Computed values

[PBE] SnSe2, atomically thin sheet, in-plane strain: -1.2%, biaxial (remark: without LO-TO splitting): highest zone-center phonon = 256 cm-1
[GFN1-xTB (tight binding)] CoPtNi2Si4 [Pm] (remark: doubtful: it relaxed to a cell whose proportions differ from the given one's by over 8%; without LO-TO splitting): highest zone-center phonon = 356 cm-1
[PBEsol] B3P2As [I-4m2, tetragonal] (remark: without LO-TO splitting): highest zone-center phonon = 783 cm-1
[PBE] InPS4 [I-4], +1% biaxial strain in the (001) plane (remark: without LO-TO splitting): highest zone-center phonon = 525 cm-1
[PBE+D3(BJ)] WMoS2Se2 [P3m1], +2.4% biaxial strain in the (0001) plane, other dimensions held (remark: without LO-TO splitting): highest zone-center phonon = 427 cm-1
[MACE-MPA-0 (machine-learned potential)] BN, atomically thin sheet (remark: without LO-TO splitting): highest zone-center phonon = 747 cm-1
[LDA] ZnSiN2 [P3m1, trigonal] (remark: without LO-TO splitting): highest zone-center phonon = 1012 cm-1
[r2SCAN] SnBi [I-4m2, tetragonal], ε_biax = +1.2% in the (100) plane (remark: without LO-TO splitting): highest zone-center phonon = 85 cm-1
[CHGNet 0.3.0 (machine-learned potential)] LaCuMo2O6 [P4/mmm, tetragonal] (remark: without LO-TO splitting): highest zone-center phonon = 467 cm-1
[PBEsol] W2Re [Fmmm, orthorhombic] (remark: without LO-TO splitting): highest zone-center phonon = 194 cm-1
[PBE] Mg2TlCd [F-43m, cubic] (remark: without LO-TO splitting): highest zone-center phonon = 171 cm-1
[PET-OMat-S (machine-learned potential)] CuMg [Pm-3m, cubic], [001]–[110] shear strain: +0.75% (remark: without LO-TO splitting): highest zone-center phonon = 239 cm-1
[MACE-MPA-0 (machine-learned potential)] PbAl2TiO6 [I-42m] (remark: without LO-TO splitting): highest zone-center phonon = 738 cm-1
[MACE-MPA-0+D3(BJ) (machine-learned potential)] TlCu7O4 [P2/m, monoclinic] (remark: without LO-TO splitting): highest zone-center phonon = 610 cm-1
[PBE+D3(BJ)] InGa3TeSe3 [P3m1], at 1.5 GPa (remark: without LO-TO splitting): highest zone-center phonon = 297 cm-1
[PET-OMat-S (machine-learned potential)] NiCl2, atomically thin sheet, in-plane strain: -1.2%, biaxial (remark: without LO-TO splitting): highest zone-center phonon = 268 cm-1